Calculated properties

Ag3 Pt5 (Amm2); r2SCAN; lowest optical phonon at the zone centre (negative if imaginary): 47.39 cm⁻¹
Mo1 Si2 Ti3 (Fmm2), +2% axial strain in the [010] direction; PBEsol; lowest optical phonon at the zone centre (negative if imaginary): 162.8 cm⁻¹
Cd3 Ga1 In2 P3 Se3 (Cm), +1.6% biaxial (010) strain at constant perpendicular cell length; PBEsol; lowest optical phonon at the zone centre (negative if imaginary): 46.49 cm⁻¹
PF3 (Ama2), at 1.5 GPa; PBEsol+D3(BJ); lowest optical phonon at the zone centre (negative if imaginary): 83.51 cm⁻¹